{"formula": "pyrochlore Ru2Ca2O7", "case": "neutral Va_O, 8a position, fractional coordinates 0.12, 0.12, 0.12, oxygen-rich environment", "xc": "r²SCAN", "formation energy before relaxation [eV]": 3.11, "Δμ_tot [μB]": 0.0}
{"formula": "orthorhombic MnS2", "sg": "Pnnm", "case": "neutral Va_Mn, Mn-rich limit", "xc": "r²SCAN", "formation energy before relaxation [eV]": 4.05, "Δμ_tot [μB]": -1.2}